Calculated properties

orthorhombic Sb2Se3 (Pnma), interstitial Na
functional: DD-RSH-CAM
remark: this charge state isn't settled
d_NN(Na–Se) at q = -1: 2.73 Å